Computed values

Compound & Case & Theory & Remark & N 1s XPS chemical shift vs. N bonded to 2 C and one Hf in gaseous tetrakis(dimethylamido)hafnium [eV] \\
\hline
clean (-111) face of HfO₂ in the monoclinic phase & N atom (bonded to 2 C and Hf, and to Hf of the surface; one of 2 alike) of intact adsorbed Hf(NMe2)4, areal coverage of 0.76 per square nanometer & PBEsol ΔSCF on r2SCAN+rVV10 geometries & not checked against measurements & -0.12 \\